With r2SCAN on r2SCAN+rVV10 geometries, we obtain for a vacuum-separated ZrO2 (001) slab containing 2 cation planes and constructed from the tetragonal structure (space group P42/nmc) (indices based on a 3.6 × 3.6 × 5.2 Å unit cell, F substituted for 2 O per 26 Å² on each face, 2 F per O removed) (remark: not checked against measurements; the film left that phase as it relaxed, and what it became depends on the search) an excess energy per surface area (mean of both faces, relative to the crystal and free HF and H2O at 0 K) of -1.473 J/m², an energy relative to the bulk monoclinic (P21/c) phase and free HF and H2O at 0 K of -1108.1 meV per cation, an energy change from the bare film (per O replaced by 2 F, taking up HF and giving off H2O, negative if favorable) of -2.228 eV and a magnitude of the difference between its faces' vacuum levels of 0.00 eV.

With r2SCAN+rVV10, we obtain for an unsupported (101) nanosheet comprising 3 cationic layers of orthorhombic Pca21-HfO2 (bare slab, polar direction along c, face labels follow the polarization of the bulk-truncated structure) (remark: not checked against measurements; the film left that phase as it relaxed, and what it became depends on the search) an excess energy per surface area (mean of both faces, relative to the crystal) of 1.990 J/m², an energy relative to the bulk monoclinic (P21/c) phase of 1551.5 meV per cation and a vacuum level at the polarization's positive face minus that at its negative face of 0.00 eV.

Calculations on an unsupported (111) nanosheet comprising 5 cationic layers of orthorhombic Pca21-Hf0.5Zr0.5O2 (polar c axis, layer-by-layer Hf/Zr ordering, no adsorbates) with r2SCAN on r2SCAN+rVV10 geometries (remark: not checked against measurements; includes the effect of the field from its faces' net charge) yield an excess energy per surface area (mean of both faces, relative to the crystal) of 1.414 J/m² and an energy relative to the bulk monoclinic (P21/c) phase of 455.1 meV per cation.